Simulation summary

Task: estimate the PBEsol on r²SCAN+rVV10 geometries result for a vacuum-separated Hf0.5Zr0.5O2 (010) slab containing 6 cation planes and constructed from the non-centrosymmetric orthorhombic structure (space group Pca2_1) (polar axis c, Hf and Zr in alternate planes, with 2 NH3 taken up on each face per 27 Å² cell) (remark: not checked against measurements; the bare film is only metastable).
Answer: binding energy per adsorbed NH3 relative to the pristine film (negative for favorable binding) -1.229 eV

Task: estimate the HSE06 on r²SCAN+rVV10 geometries result for a vacuum-separated ZrO2 (100) slab containing 6 cation planes and constructed from the non-centrosymmetric orthorhombic structure (space group Pca2_1) (polar axis c, with 1 × (O replaced by 2 Cl) on each face per 26 Å² cell) (remark: not checked against measurements; the bare film is only metastable).
Answer: energy of the exchange reaction between the bare film and HCl, evolving H2O, per O replaced by 2 Cl (negative if exothermic) -0.704 eV and ionisation potential shift relative to the clean slab (measured from the bulk valence band maximum, averaged over the two faces) 0.73 eV